Computed values

Task: estimate the MS-B86bl result for the (010) surface plane of Cd3Mg2S2Se3 in Cm (4.2 Å film).
Answer: VBM depth below vacuum 6.09 eV